Computed values

Crystal, Space group, Case, Method, Remark, Result
magnesium tin arsenide MgSnAs2, R3m, -1.5% [0001] uniaxial strain, MACE-MPA-0 (machine-learned potential), -, strain energy E_s 0.911 meV/atom; stress along the uniaxial loading direction (positive for tension) -0.676 GPa
BaSrHfTiO6, Pmmm, "-3% uniaxial deformation along [001], cell otherwise fixed", PBEsol, -, strain energy E_s 12.63 meV/atom; stress along the uniaxial loading direction (positive for tension) -10.59 GPa
La2NCl3, Ibam, "+1% biaxial strain in the (001) plane, other dimensions held", PET-MAD-S 1.6 (machine-learned potential), -, strain energy E_s 1.535 meV/atom; mean in-plane stress σ_∥ (positive = tensile) 0.977 GPa
lithium palladium hydride Li2PdH4, I4/mmm, (001) in-plane biaxial strain of +3%, PBE, -, strain energy E_s 3.951 meV/atom; mean in-plane stress σ_∥ (positive = tensile) 2.391 GPa
Sn2SeTe, P4/mmm, +0.75% biaxial strain in the (100) plane, r2SCAN, -, strain energy E_s 0.958 meV/atom; mean in-plane stress σ_∥ (positive = tensile) 0.702 GPa
LuVHg intermetallic, Fmm2, "-3% (010) biaxial strain, out-of-plane dimension fixed", MACE-MPA-0 (machine-learned potential), -, strain energy E_s 18.80 meV/atom; mean in-plane stress σ_∥ (positive = tensile) -5.354 GPa
BiSbS3, -, "free-standing 2D crystal, uniaxial strain ε_yy = +1.5%, y in-plane and ⊥ shortest lattice vector", PBEsol, -, strain energy E_s 1.289 meV/atom; 2D uniaxial stress σ (positive in tension) 1.066 N/m
Al4P2BiSb, Pmm2, -2.4% [010] uniaxial strain, MACE-MPA-0 (machine-learned potential), -, strain energy E_s 3.100 meV/atom; stress along the uniaxial loading direction (positive for tension) -1.608 GPa
potassium lanthanum ruthenium oxide KLaRu2O6, Amm2, "+4.5% (001) biaxial strain, out-of-plane dimension fixed", MACE-MPA-0+D3(BJ) (machine-learned potential), -, strain energy E_s 54.21 meV/atom; mean in-plane stress σ_∥ (positive = tensile) 14.26 GPa
sodium zinc telluride Na2Zn3Te4, P-43m, "+1% (111) biaxial strain, out-of-plane dimension fixed", MACE-MPA-0 (machine-learned potential), -, strain energy E_s 1.251 meV/atom; mean in-plane stress σ_∥ (positive = tensile) 0.621 GPa
zirconium titanium oxide ZrTiO4, I-4m2, (001) in-plane biaxial strain of -2%, MACE-MPA-0+D3(BJ) (machine-learned potential), -, strain energy E_s 8.480 meV/atom; mean in-plane stress σ_∥ (positive = tensile) -5.191 GPa
strontium hafnium titanium oxide Sr2HfTiO6, I4/m, (001) in-plane biaxial strain of -0.5%, PBEsol, -, strain energy E_s 0.736 meV/atom; mean in-plane stress σ_∥ (positive = tensile) -1.613 GPa
GeSi3, R3m, (0001) in-plane biaxial strain of +0.75%, LDA, -, strain energy E_s 1.516 meV/atom; mean in-plane stress σ_∥ (positive = tensile) 1.595 GPa
Ti2TaNi2Al11 intermetallic, P4mm, (100) in-plane biaxial strain of +3%, EAM (force field), -, strain energy E_s 3.905 meV/atom; mean in-plane stress σ_∥ (positive = tensile) 1.134 GPa
cadmium zinc telluride CdZnTe2, Cm, "+3% (001) biaxial strain, out-of-plane dimension fixed", bond-order (force field), -, strain energy E_s 16.34 meV/atom; mean in-plane stress σ_∥ (positive = tensile) 2.700 GPa
scandium aluminum indium oxide ScAlIn2O6, R3, -1.5% [0001] uniaxial strain, PBE, -, strain energy E_s 1.577 meV/atom; stress along the uniaxial loading direction (positive for tension) -2.888 GPa
InGaN2, P3m1, +3% shear strain between [11-20] and [1-100], PBE, -, strain energy E_s 2.707 meV/atom; shearing stress 2.079 GPa
In5PAs4, I-4, -2% [100] uniaxial strain, LDA, -, strain energy E_s 1.917 meV/atom; stress along the uniaxial loading direction (positive for tension) -1.112 GPa
Ga3SbS4, I4/mmm, (001) in-plane biaxial strain of -4.5%, r2SCAN, -, strain energy E_s 39.52 meV/atom; mean in-plane stress σ_∥ (positive = tensile) -6.274 GPa
tungsten sulfide WS3, Pm-3m, (001) in-plane biaxial strain of +4.5%, LDA, doubtful, strain energy E_s 68.14 meV/atom
niobium phosphide NbP, I4_1md, (001) in-plane biaxial strain of +1.5%, PBE, -, strain energy E_s 7.274 meV/atom; mean in-plane stress σ_∥ (positive = tensile) 4.961 GPa
Al2PAs, P3m1, "+3% uniaxial strain along [0001], other dimensions held", GFN1-xTB (tight binding), -, strain energy E_s 7.370 meV/atom; stress along the uniaxial loading direction (positive for tension) 3.539 GPa
In2Ga5AlN8, Cm, +4.5% biaxial strain in the (100) plane, PBEsol, -, strain energy E_s 50.48 meV/atom; mean in-plane stress σ_∥ (positive = tensile) 13.80 GPa
rock-salt TiC, Fm-3m, "+1.5% biaxial strain in the (001) plane, other dimensions held", GFN1-xTB (tight binding), -, strain energy E_s 8.496 meV/atom; mean in-plane stress σ_∥ (positive = tensile) 8.715 GPa